crystal  symmetry  system  theory  remark  result
tantalum tungsten molybdenum nitride (TaW2MoN4)  P3m1  (11-20) surface plane, 5.7 Å thin film  r2SCAN  -  average DOS within approximately ±0.2 eV of the Fermi level 0.724 states/eV per atom
Ru-Rh compound Ru5Rh2  C2/m  (1 0 0) surface plane, 13.2 Å thin film  rev-vdW-DF2  -  average DOS within approximately ±0.2 eV of the Fermi level 1.221 states/eV per atom
iron selenide (FeSe2)  Pa-3  (0 0 1) surface plane, 8.6 Å thin film  PBEsol  doubtful  γ_surf 1.12 J/m²
AlGa3B4N4As4  P-6m2  -  MACE-MPA-0+D3(BJ) (machine-learned potential)  -  volume per atom 14.5 Å3/atom
inverse perovskite Sr3PbO  -  -  WC  doubtful  isotropic shear modulus μ (Hill approximation) 36.92 GPa; modulus of elasticity (Hill average) 88.07 GPa; elastic constant C11 89.26 GPa; elastic constant C12 27.08 GPa; elastic constant C44 41.40 GPa; polycrystalline Poisson's ratio ν (Hill average) 0.193
ordered Sn0.5Ge0.5  P3m1  point defect Pb_{Ge} (site 1 of 3), 1 of 12 replaced  r2SCAN+rVV10  -  average DOS within approximately ±0.4 eV of the Fermi level 0.129 states/eV per atom
Ag-Cd compound Ag3Cd  P6_3/mmc  (0001) surface plane, 9.5 Å thin film  WC  -  computed energy band gap 0.00 eV
tantalum niobium silicide (Ta2NbSi6)  C222  neutral point defect V_{Nb}, 36-atom simulation cell  r2SCAN  -  average nearest-neighbor outward relaxation at the defect site -0.087 Å; largest displacement magnitude among host-lattice atoms 0.158 Å
Sr4MgZnB4O12  C2/m  -  PBE  -  bulk modulus B 95 GPa
Zr-Li compound ZrLi  P4/nmm  (1 0 0) surface plane, 7.5 Å thin film  PBE  -  average DOS within approximately ±0.2 eV of the Fermi level 0.938 states/eV per atom
BaPd2SbBi  Pmm2  -  SevenNet-0 (machine-learned potential)  -  lowest ω_opt(Γ) (< 0 if imaginary) -35.09 cm^-1
tantalum niobium nitride (Ta2NbN3)  Imm2  (0 1 0) surface plane, 9.0 Å thin film  PBEsol  -  average DOS within approximately ±0.2 eV of the Fermi level 0.515 states/eV per atom
hafnium zirconium carbide (Hf2ZrC3)  P-3m1  (10-10) surface plane, 8.6 Å thin film  PBE  -  γ_surf 3.87 J/m²
B11 TiAg(1 0 0)  -  7.2 Å thin film  PET-OMAD-S (machine-learned potential)  -  γ_surf 1.83 J/m²
InGa2Sb3  I-4m2  (100) surface, 8.9 Å film  PBEsol+D3(BJ)  doubtful: it includes the strain energy of another functional's geometry  γ_surf 0.75 J/m²
Fe-Pd compound FePd  R-3m  (11-20) surface plane, 5.3 Å thin film  PBEsol  -  workfunction 4.52 eV